Simulation summary

formula & symmetry & case & functional & remark & result \\
\hline
amorphous HfO2 on monolayer WSe2 & - & Se atom (bonded to 3 W at 2.52 to 2.53 Å; 3.0 Å from the defect's centre; 1.5 Å into the monolayer WSe2 from the interface) at an O dangling bond (backed by one Hf) (charge -1; 1.0 Å into the amorphous HfO2 from the interface) in a stack & PBEsol ΔSCF on HSE06+D3(BJ) geometries & atoms' shifts narrowly missed their lab check; one small model of the interface & Se 3d core-level binding-energy shift relative to the mean line inside the defect-free monolayer WSe2 -0.29 eV; initial-state part of the Se 3d shift (relative to the mean line inside the monolayer WSe2 without the defect) -0.26 eV; final-state (screening) part of the Se 3d shift (relative to the mean line inside the monolayer WSe2 without the defect) -0.03 eV \\
zinc-blende ZnSe & F-43m & Se on Zn's site, charge 0, atom: Se with 3 Zn at 2.37 to 2.38 Å, 3.3 Å from the defect & PBEsol ΔSCF on r²SCAN geometries & such values missed their lab check, which had only other elements & ΔE_B(Se 3d) relative to the perfect crystal -0.78 eV \\